[CCSD(T)-corrected RPA+rSE//r2SCAN+rVV10] acetylacetone (enol) adsorbed on α-cristobalite SiO2(101) with 4.9 F per nm², non-dissociative adsorption, θ = 0.61 nm⁻² (remark: not checked against measurements): adsorbate binding energy E_b (more negative = stronger binding) = -0.49 eV